First-principles data

Crystal & Symmetry & Case & Method & Result \\
\hline
intermetallic Ba4Ag & Pm-3m & - & r2SCAN+D3(BJ)-ATM & D(E) averaged from about 0.2 eV below to about 0.2 eV above EF 0.957 states/eV per atom \\
CsPbTlCl6 & P312 & +2% biaxial strain in the (11-20) plane & PBEsol & atomic volume 37.5 Å^3/atom \\